Simulation summary

| Compound | Symmetry | Case | Method | Remark | Defect formation energy [eV] |
|---|---|---|---|---|---|
| Ti3SiCN | No. 164 | neutral B interstitial defect, 48-atom cell, μ_i = μ_i(pure element) | DFT-PBEsol | doubtful | 0.97 |
| ordered Cs0.5Na0.5C | No. 57 | neutral H interstitial defect, 32-atom cell, μ_i = μ_i(pure element) | DFT-HSE06 | doubtful: it includes the strain energy of another functional's geometry | 1.67 |
| VMo7 | R-3m | neutral V vacancy, 32-atom cell, V-rich | DFT-PBEsol | - | 3.67 |
| Na4TiO4 | No. 2 | neutral Na-site vacancy (site 2 of 4), 36-atom cell, μ_i = μ_i(pure element) | r²SCAN+rVV10 | - | 4.36 |
| AuSnSb2 | No. 122 | neutral Sb-site vacancy, 32-atom cell, μ_i = μ_i(pure element) | SevenNet-l3i5 (machine-learned potential) | - | 1.16 |
| ordered PtS0.8Se1.2 | No. 164 | neutral Pt-site vacancy (site 3 of 3), 60-atom cell, μ_i = μ_i(pure element) | r²SCAN-L | doubtful: it includes the strain energy of another functional's geometry | 3.96 |
| InB4P5 | No. 8 | neutral P self-interstitial, 30-atom cell, μ_i = μ_i(pure element) | DFT-HSE06 | doubtful: it includes the strain energy of another functional's geometry | 3.79 |
| BaFe2F8 | No. 5 | neutral Fe-site vacancy, 33-atom cell, μ_i = μ_i(pure element) | DFT-PBEsol | doubtful | 6.49 |